According to DFT-PBEsol, a (101̄0)-oriented surface of hexagonal MgYRh (No. 189) (18.8 Å slab) has a specific surface energy of 1.27 J/m2.
At the DFT-HSE06 level, the (10-10) surface of Po (R-3m) (9.6 Å film) (remark: doubtful: it includes the strain energy of another functional's geometry) shows a specific surface energy of 0.38 J/m2.
At the DFT-PBEsol level, a (1 1 0)-oriented surface of cubic HfTiMoCo (No. 216) (8.8 Å slab) shows an electron work function of 4.38 eV.
According to DFT-r2SCAN, rhombohedral La₃ScO (No. 166) has a unit-cell edge length a of 7.252 angstrom and a length of lattice vector c of 8.886 angstrom.
At the PBEsol+DMFT level, a (1 1 0)-oriented surface of tetragonal FeCo₄Ga₅ (No. 123) (8.0 Å slab) shows a maximum PM-phase persistent d-shell moment of 1.984 μB and a highest instantaneous on-site magnetic moment of the d electrons of 2.386 μB.
According to HSEsol, tetragonal Ti₄NbCN₄ (No. 139) has an electronic DOS in a window of about ±0.4 eV centered on the Fermi energy of 0.333 states/eV per atom.
According to DFT-r2SCAN, a substitutional indium impurity at the molybdenum site in monoclinic WMoO₄ (No. 12) (1-in-6 replacement) has a substitutional energy of 2.01 eV.
At the rev-vdW-DF2 level, the (11-20) surface of TiNb3C3 (R3m) (7.7 Å film) shows an electron work function of 3.77 eV.
According to DFT-r2SCAN, a substitutional indium impurity at the zinc site in monoclinic Zn₂WO₄ (No. 15) (1-in-8 replacement) has a unit-cell edge length a of 7.948 angstrom, a cell length b of 10.86 angstrom, a length of lattice vector c of 4.827 angstrom, a mean distance between the dopant and its 4 nearest neighbours of 2.304 angstrom and a change in cell volume per atom of 1.071 %.
According to DFT-r2SCAN, a substitutional cadmium impurity at the aluminum site in C11b Cr₂Al (No. 139) (1-in-9 replacement) has a unit-cell edge length a of 2.941 angstrom, a length of lattice vector c of 8.719 angstrom, a mean distance between the dopant and its 14 nearest neighbours of 2.776 angstrom and a change in cell volume per atom of 1.776 %.
According to DFT-HSE06, monoclinic Rb₂Sr₄Bi₂O₉F (No. 8) (distant pair) (remark: doubtful: it includes the strain energy of another functional's geometry) has a pair interaction energy E_int (negative values indicate attraction) of -2.238 eV.
At the DFT-PBEsol level, In substituting for Ge (next to 3 Ir and 6 Mg) in MgIrGe (P-62m) (1 in 9) shows a substitutional energy of 1.17 eV.
According to DFT-r2SCAN, monoclinic Pb₄CdSTe₄ (No. 12) has a unit-cell edge length a of 7.757 angstrom, a cell length b of 4.479 angstrom and a length of lattice vector c of 18.42 angstrom.
According to DFT-HSE06, a substitutional gold impurity at the silver site (14-fold site) in monoclinic LaAg₈Cu₄ (No. 12) (1-in-16 replacement) has a substitutional energy of -0.39 eV.
At the PET-OMat-S (machine-learned potential) level, Zr2VCo2Cu (C2/m) shows an average volume per atom of 14.7 Å3/atom.
At the DFT-HSE06 level, a neutral interstitial hydrogen atom in tetragonal Y₂Pd₂Al (No. 127) (30-atom simulation cell, with respect to the elemental phases) (remark: doubtful: it includes the strain energy of another functional's geometry) shows an E_f of -0.28 eV.